Si(100)-(2×1), with one NH2 and one H on each dimer, and every NH2 on the same side of the row, band of the symmetric N-H stretch of weakly hydrogen-bonded NH2 bonded to Si (one mode per cell) at the reacting site after the step N-H* + MoO2Cl2 → N-MoO2Cl* + HCl, 1.2 nm² cell
functional: PBEsol
remark: not checked against measurements; the product may have lower forms; rough, from few k-points
IR band intensity per simulation cell (sum over both field directions parallel to the surface): 270 km/mol

amorphous SiO2 with 4.1 OH per nm², band of the symmetric Si-O stretch of OH bonded to Si (mixed with the Si-O stretch of OH bonded to Si; motion of the slab's own bonds; one mode per cell), 1.5 nm² cell
functional: PBEsol
remark: not checked against measurements; one small patch, and a learned potential made the glass; rough, from few k-points
IR band intensity per simulation cell (sum over both field directions parallel to the surface): 3.7 km/mol